DFT results

Task: estimate the r2SCAN+U result for Cr2O7Sc2 (C2/m).
Answer: atomic volume 12.5 Å³/atom